Task: estimate the DFT (PBEsol) result for D019 Fe3Ge [P63/mmc] (-1.2% biaxial strain in the (0001) plane).
Answer: unit-cell parameter a 4.997 angstrom, c-axis length 4.178 angstrom, density ρ 8.827 g/cm³, avg. NN distance r_NN 2.456 angstrom, minimum first-shell coordination distance d_min of Ge 2.499 angstrom and longest Ge bond length in the first coordination shell 2.558 angstrom
In the lab, unstrained Fe3Ge (DO19 (Ni3Sn type), P63/mmc) shows a = 5.174, c = 4.222 Å (powder, X-ray diffraction).

Q: What does DFT (r2SCAN) give for SrAg4Zn [P-6m2, no. 187] (+3% biaxial strain in the (0001) plane)?
A: The unit-cell parameter a is 5.937 angstrom, the c-axis length is 4.290 angstrom, the density ρ is 7.412 g/cm³, the avg. NN distance r_NN is 2.846 angstrom, the minimum first-shell coordination distance d_min of Zn is 2.718 angstrom and the longest Zn bond length in the first coordination shell is 2.718 angstrom.

Q: What does DFT (r2SCAN) give for Cd3Zn2SSe4 [R3m, no. 160]?
A: The unit-cell parameter a is 4.158 angstrom, the c-axis length is 51.44 angstrom, the density ρ is 5.278 g/cm³ and the avg. NN distance r_NN is 2.516 angstrom.

Task: estimate the DFT (r2SCAN) result for K2TaNbO6 [Cm, no. 8] (+2% uniaxial strain along [001]).
Answer: unit-cell parameter a 5.635 angstrom, unit cell dimension b 5.632 angstrom, c-axis length 8.157 angstrom, density ρ 5.748 g/cm³, avg. NN distance r_NN 2.086 angstrom and minimum first-shell coordination distance d_min of O 1.877 angstrom

Q: What does DFT (PBEsol) give for FeNi2Ga [P4/mmm, no. 123] (at 2.5 GPa)?
A: The unit-cell parameter a is 3.556 angstrom, the c-axis length is 3.527 angstrom, the density ρ is 9.047 g/cm³, the avg. NN distance r_NN is 2.504 angstrom, the minimum first-shell coordination distance d_min of Ga is 2.504 angstrom and the longest Ga bond length in the first coordination shell is 2.514 angstrom.

Q: What does DFT (r2SCAN) give for Co2IrNi3Ga2 [P-4m2, no. 115]?
A: The unit-cell parameter a is 3.682 angstrom, the c-axis length is 6.960 angstrom, the density ρ is 11.01 g/cm³, the avg. NN distance r_NN is 2.510 angstrom, the minimum first-shell coordination distance d_min of Co is 2.512 angstrom and the longest Co bond length in the first coordination shell is 2.604 angstrom.

Task: estimate the DFT (r2SCAN) result for cesium thallium trichloride (CsTlCl3) [Pm-3m, no. 221].
Answer: unit-cell parameter a 5.510 angstrom, density ρ 4.403 g/cm³ and avg. NN distance r_NN 2.983 angstrom

Task: estimate the DFT (r2SCAN) result for silicon diphosphate (SiP2O7) [P6_3/m, no. 176].
Answer: unit-cell parameter a 4.717 angstrom, c-axis length 12.01 angstrom and density ρ 2.901 g/cm³
When SiP2O7 (AIII, monoclinic, P21/c) is measured, the density is 3.046 g/cm³ (single crystal, X-ray density, X-ray diffraction).

Task: estimate the DFT (r2SCAN) result for MgCdZn2S4 [R3m, no. 160] (+1.5% biaxial strain in the (0001) plane).
Answer: unit-cell parameter a 3.996 angstrom, c-axis length 38.43 angstrom, density ρ 3.709 g/cm³, avg. NN distance r_NN 2.386 angstrom, minimum first-shell coordination distance d_min of Zn 2.329 angstrom and longest Zn bond length in the first coordination shell 2.410 angstrom

Task: estimate the DFT (r2SCAN) result for Hf10Ga6N [P-31m].
Answer: unit-cell parameter a 7.924 angstrom, c-axis length 5.655 angstrom, density ρ 11.97 g/cm³, avg. NN distance r_NN 2.576 angstrom, minimum first-shell coordination distance d_min of Ga 2.744 angstrom and longest Ga bond length in the first coordination shell 3.460 angstrom

Q: What does hybrid DFT (HSE06) give for Cu2In2S3Te [C2, no. 5]?
A: The unit-cell parameter a is 12.88 angstrom, the unit cell dimension b is 5.739 angstrom, the c-axis length is 5.725 angstrom, the density ρ is 5.095 g/cm³, the avg. NN distance r_NN is 2.419 angstrom and the β (conventional cell) is 116.6 deg.

Task: estimate the DFT (r2SCAN) result for ZnBi2 [P-3m1, no. 164].
Answer: unit-cell parameter a 4.332 angstrom, c-axis length 5.082 angstrom, density ρ 9.716 g/cm³, avg. NN distance r_NN 2.909 angstrom, minimum first-shell coordination distance d_min of Bi 2.909 angstrom and longest Bi bond length in the first coordination shell 2.909 angstrom